Computed values

Q: What does PBE+D3(BJ) give for monoclinic ordered ScSbS1.5Te1.5 (space group Cm, No. 8)?
A: The volume per atom is 27 Å³ per atom.